First-principles data

Crystal; Symmetry; Functional; Field gradient Vzz (Sr) [×10²¹ V/m²]; Field gradient's asymmetry (Sr); Quadrupole coupling size (Sr) [MHz]; Highest NQR line (Sr) [MHz]; Field gradient Vzz (Mg) [×10²¹ V/m²]; Field gradient's asymmetry (Mg)
SrMgF4; P21/c; r2SCAN meta-GGA; 6.73; 0.46; 49.7; 8.13; 0.43; 0.28